DFT results

nitrided SiO2 on 4H-SiC(11-20), Si atom (bonded to 1 H at 1.49 Å and 4 O at 1.67 to 1.75 Å; bonded to the added H; 3.5 Å into the amorphous SiO2 from the interface) at interstitial H (charge -1; 3.5 Å into the amorphous SiO2 from the interface) in a stack by r²SCAN ΔSCF on HSE06 geometries (remark: atoms' shifts narrowly missed their lab check; one small model of the interface; the frozen core made Si's shifts 12% too large in test molecules) → change in the same atom's Si 2p binding energy on introducing the defect -2.27 eV
Al-N bond breaking by H2O in the water-solvated AlCl2(H2O)-NH2 cluster model of AlN, hydrolysis in pure water, 3 additional explicit water molecules by B3LYP-D4/C-PCM (remark: this method missed its lab check; the metal has fewer neighbors than in many solids, so may react far more easily than its film; the metal may hold too few waters; ωB97M-V's barriers on metals are below measured ones) → Gibbs free energy increase at 25 °C between the two points that define the ωB97M-V barrier 24.1 kJ mol⁻¹